{"compound": "Ti₄C₃N", "space_group": "Pm3̄m, no. 221", "system": "-0.8% biaxial strain in the (001) plane", "method": "PBEsol", "V/N [Å3/atom]": 10}